{"formula": "the reaction CH3C* → CH2C* + H* on Hf/N-terminated HfN(100)", "xc": "RPBE//rev-vdW-DF2", "activation barrier from the adsorbed reactant [eV]": 0.75}
{"formula": "Mo(NH₃)(CO)₅(ad) → Mo(NH₂)(CO)₅(ad) + H(ad) on β-Mo₂N(001) (Mo/N-terminated)", "xc": "rev-vdW-DF2", "remark": "this method missed its lab check; only an estimate, as no saddle converged", "activation barrier from the adsorbed reactant [eV]": 2.28}